Simulation summary

Sc3GaAl2N6 [#8] (+1.6% uniaxial strain along [001], other dimensions held) was studied in DFT-PBEsol, where its m_e* equals 0.74 mₑ.

NaMnAsO4 [#82] was studied in DFT (LDA), where its theoretical band gap equals 0.88 eV.

Within DFT-r2SCAN, Ga5N3As2 [#8] is found to have an average Ga-site bond length (first coordination sphere) of 2.020 Å.

Within DFT-r2SCAN, double perovskite Ba2MgUO6 (+2% biaxial strain in the (111) plane) is found to have an atomic volume of 15.2 Å³/atom.

Zr2PbP [#194] (-0.5% biaxial strain in the (10-10) plane) was studied in BLYP (remark: doubtful: the average over energy may be far from the value at the Fermi level itself, and can even change the other way), where its N(E) within ~0.2 eV of E_F equals 0.760 states/eV per atom.

Within mBJ, GaAl3BN5 [#160] is found to have a m_e* of 0.45 mₑ.

MgRuIn [#38] (-1.2% biaxial strain in the (001) plane) was studied in r2SCAN+D3(BJ), where its atomic volume equals 16.5 Å³/atom.

C8H6Se2 [#14] (at 4 GPa) was studied in rVV10, where its orientationally averaged effective hole mass (harmonic average) equals 1.528 mₑ.

NaLiTlPO4 [#82] was studied in DFT (LDA), where its m_e* equals 0.69 mₑ.

Hf4CrC2N3 [#107] was studied in OFR2 (remark: not the ground state; doubtful: the cell isn't fully relaxed), where its total magnetic moment per atom equals 0.00 μB/atom.

Within DFT-r2SCAN, Ag3AlF8 [C222] (-1% uniaxial strain along [100]) is found to have a longest F bond length in the first coordination shell of 2.102 Å and an avg. transverse strain ε_T of 0.302 %.

Within DFT-HSE06, SiO2 (silicon(IV) oxide) [#182] (-2.4% uniaxial strain along [11-20]) is found to have a m_e* of 0.57 mₑ. Measurements on SiO2 (amorphous) find an electron mass of 0.5 m_e (film, tunnelling effective mass, thermally grown thin oxide, Fowler-Nordheim tunnelling).